PBE+U gives tetragonal ordered Cs₀.₅Na₁.₅MnF₆ (space group P4̄m2) a net moment of 0.33 μB/atom.

GGA-PBE gives CuInF4 (space group Cmmm) (+5.4% shear strain between [010] and [100]) a net moment of 0.03 μB/atom.

LAK gives A-site-ordered perovskite SrCu₃Ru₄O₁₂ a net moment of 0.40 μB/atom.

PBE+U gives orthorhombic MnFeCO₄ (space group Pnma) a net moment of 0.00 μB/atom.

GGA-PBEsol predicts that tetragonal Co₃Pt₂Cu₃ (space group P4mm) (-3% isotropic strain within the (001) plane) has a net moment of 0.69 μB/atom.

GGA-PBEsol gives trigonal FeNi₅ (space group P3̄m1) a net moment of 0.43 μB/atom.

revTPSS gives Co2CuAl (space group Pmmm) (on the lattice of Ta2CuAl) a net moment of 0.75 μB/atom.

GGA-PBE predicts that FePtPd (space group Imm2) has a net moment of 1.22 μB/atom.

r²SCAN predicts that tetragonal K₅Fe₂VO₆ (space group I4̄2d) has a net moment of 0.43 μB/atom.

PBE+D3(BJ) gives trigonal WMo₂VS₈ (space group P3m1) (+2% [112̄0] uniaxial strain) a net moment of 0.07 μB/atom.

r²SCAN predicts that orthorhombic RbVMnO₆ (space group Imma) (+2.25% isotropic strain within the (100) plane) has a net moment of 0.11 μB/atom.

GGA-PBE gives ErVO4 (space group I-4m2) a net moment of 0.50 μB/atom.

GGA-PBE gives MoReS3Se (space group P3m1) (+1.2% biaxial strain in the (0001) plane) a net moment of 0.05 μB/atom.

LAK predicts that lepidocrocite (HFeO₂) (space group Cmcm) (remark: not the ground state) has a net moment of 1.25 μB/atom.

DFT-LDA predicts that Sr3Ru2SnO9 (space group P4/mmm) has a net moment of 0.00 μB/atom.

GGA-PBEsol predicts that Ba2Mn3As2O2 (space group I-4m2) has a net moment of 0.48 μB/atom.

GGA-PBEsol gives tetragonal FeGa₂S₄ (space group P4̄2m) (remark: not the ground state) a net moment of 0.57 μB/atom.

PBE+D3(BJ) gives hexagonal VTaSe₄ (space group P6̄m2) a net moment of 0.17 μB/atom.

GGA-PBE gives orthorhombic Fe₂CuNi₅ (space group Pmmm) a net moment of 1.12 μB/atom.

GGA-PBE predicts that NiRhCo2 (space group R-3m) has a net moment of 1.21 μB/atom.

AM05 predicts that W2Mn3Si (space group P63/mmc) (-3.6% uniaxial strain along [0001], other dimensions held) has a net moment of 0.58 μB/atom.

DFT-LDA predicts that orthorhombic CoPtPdMn (space group Pmmm) (-0.8% [010] uniaxial strain) has a net moment of 0.00 μB/atom.

GGA-PBEsol gives cubic MnCoSn₂ (space group Fm3̄m) (-2.4% (111) biaxial strain, out-of-plane dimension fixed) (remark: not the ground state) a net moment of 0.06 μB/atom.

DFT-LDA predicts that tetragonal RbCuGaN₂ (space group P4̄m2) (constrained to the RbCuAlN₂ lattice) has a net moment of 0.19 μB/atom.

GGA-PBE gives rhombohedral Cr₂CN (space group R3̄m) (spins antiparallel between neighbouring (0001) planes) a net moment of 0.00 μB/atom.

GGA-PBE predicts that rhombohedral CoNi₂Cu₂ (space group R3m) (-0.5% isotropic strain within the (0001) plane) has a net moment of 0.51 μB/atom.

GGA-PBE gives trigonal MgMnTe₂ (space group P3̄m1) (remark: not the ground state) a net moment of 1.23 μB/atom.

GGA-PBE predicts that cubic MoSe₂ (space group Pa3̄) (constrained to the RuSe₂ lattice) has a net moment of 0.43 μB/atom.

GGA-PBE predicts that L10 IrMn (space group P4/mmm) (-2.4% biaxial strain in the (110) plane) has a net moment of 0.00 μB/atom.

r²SCAN gives Ba3SrMn2O6 (space group Cc) a net moment of 0.00 μB/atom.

GGA-PBEsol gives Mg14CuCoO16 (space group P4/mmm) (-4.5% biaxial strain in the (001) plane, other dimensions held) (remark: doubtful: a reported test of magnetic order or of stability may not show what is said of it) a net moment of 0.10 μB/atom.

GGA-PBEsol gives hexagonal Cu₂NiSe₃ (space group P6̄m2) (at 6 GPa) (remark: doubtful: the smearing may have much effect on the result) a net moment of 0.00 μB/atom.